First-principles data

crystal & case & method & remark & result \\
\hline
RuCl(CO)2/RuAl(110) with mixed Al/Ru termination & - & rev-vdW-DF2 & - & net Bader charge on the adsorbate -1.98 e; work function change on adsorption (one adsorbate per 1.01 nm²) 0.42 eV; highest harmonic wavenumber of the adsorbate 1515 cm-1 \\
atomic O coadsorbed with a pre-existing CO adlayer (3.0 nm⁻²) on Si-terminated Mo3Si(110) & supercell area of 1.35 nm² & rev-vdW-DF2 & - & net Bader charge on the adsorbate -1.35 e; work function change on adsorption 0.08 eV; highest harmonic wavenumber of the adsorbate 606 cm-1 \\
CHCHCHCC(ads) on Ir(100) & - & rev-vdW-DF2 & - & net Bader charge on the adsorbate -0.68 e; work function change on adsorption (one adsorbate per 1.19 nm²) -0.62 eV; highest harmonic wavenumber of the adsorbate 3039 cm-1 \\
CH3 on Si-terminated tetragonal WSi2(112) with 18.5 preadsorbed W atoms per nm² & supercell area of 1.24 nm² & rev-vdW-DF2 & the layer is metastable & net Bader charge on the adsorbate -0.50 e; work function change on adsorption -0.15 eV; highest harmonic wavenumber of the adsorbate 2974 cm-1 \\
ZrCl4 on clean tetragonal SrTiO3(001) with an outermost TiO2 layer & undissociated, 0.83 molecules/nm² & r2SCAN+rVV10 & the real surface's reconstruction is left out & net Bader charge on the adsorbate -0.06 e; vacuum level shift on adsorption 1.24 eV \\
TiI4 on the Si-terminated TiSi2(111) slab (Strukturbericht C54, initial I adatom density 5.9 per nm²) & supercell area of 1.36 nm² & rev-vdW-DF2 & the layer has a lower arrangement that the search missed & net Bader charge on the adsorbate -0.02 e; work function change on adsorption 0.01 eV; highest harmonic wavenumber of the adsorbate 321 cm-1 \\
SiH3(NiPr2) adsorbed on bare GaAs(110) & coverage 0.74 per nm², intact & r2SCAN+rVV10 & - & net Bader charge on the adsorbate 0.05 e; vacuum level shift on adsorption -0.74 eV \\
iPrOH/clean Ni(111) & undissociated, 1.20 molecules/nm² & r2SCAN+rVV10 & - & net Bader charge on the adsorbate 0.01 e; work function change on adsorption -1.10 eV; magnitude of the adsorbate's Hirshfeld spin moment 0.02 μB \\
CH2CH2OH adsorbed on a (111) rhodium surface already carrying 1.9 acetylacetonate groups per square nanometer & 1.57 nm² cell, acac: acetylacetonate & rev-vdW-DF2 & - & net Bader charge on the adsorbate -0.07 e; work function change on adsorption -0.16 eV; highest harmonic wavenumber of the adsorbate 2971 cm-1 \\
adsorbed atomic H on Al/Ir-terminated, (110)-oriented IrAl predosed with Cl to a coverage of 8.8 × 10¹⁴ atoms/cm² & supercell area of 1.02 nm² & rev-vdW-DF2 & the surface itself rearranges & net Bader charge on the adsorbate -0.24 e; work function change on adsorption -0.19 eV; highest harmonic wavenumber of the adsorbate 1994 cm-1 \\
CHOH adsorbed on Ru(0001) precovered with 1.3 dmpd per nm² & 1.59 nm² cell, dmpd: 2,4-dimethylpentadienyl & rev-vdW-DF2 & an adsorbed state may be short-lived & net Bader charge on the adsorbate -0.46 e; work function change on adsorption -0.12 eV; highest harmonic wavenumber of the adsorbate 3481 cm-1 \\
H2O on Ru/Si-terminated RuSi(110) (CsCl type) with 14.4 Si/nm² precoverage & supercell area of 0.97 nm² & rev-vdW-DF2 & - & net Bader charge on the adsorbate -0.04 e; work function change on adsorption -0.17 eV; highest harmonic wavenumber of the adsorbate 3734 cm-1 \\
adsorbed W(CO)6 on θ-phase TaN(0001) with every next-layer N site taken by NH & undissociated, 1.12 molecules/nm² & r2SCAN+rVV10 & an idealized termination & net Bader charge on the adsorbate -0.07 e; work function change on adsorption 0.23 eV \\
EtSH adsorbed on AlN(10-10), with one NH2 on each top Al and one H on each top N & coverage 1.08 per nm², intact & r2SCAN+rVV10 & - & net Bader charge on the adsorbate -0.03 e; vacuum level shift on adsorption 0.09 eV \\
Al(C2H5)3I adsorbate on D0₂₃-type ZrAl3(110), Al termination & - & rev-vdW-DF2 & - & net Bader charge on the adsorbate -0.82 e; work function change on adsorption (one adsorbate per 1.47 nm²) 0.11 eV; highest harmonic wavenumber of the adsorbate 2991 cm-1 \\
HCHO(ads) on Mo(110) precovered with cyclopentadienyl (Cp) groups at 2.3 per nm² & supercell area of 1.75 nm² & rev-vdW-DF2 & - & net Bader charge on the adsorbate -1.02 e; work function change on adsorption 0.09 eV; highest harmonic wavenumber of the adsorbate 2888 cm-1 \\